Computed values

gas-phase OH⁺ formation via e⁻ + Bi(OH)3 → Bi(OH)2 + OH⁺ + 2e⁻ by ωB97M-V//ωB97X-D3(BJ) (remark: not checked against measurements) → thermochemical threshold energy at 0 K 16.33 eV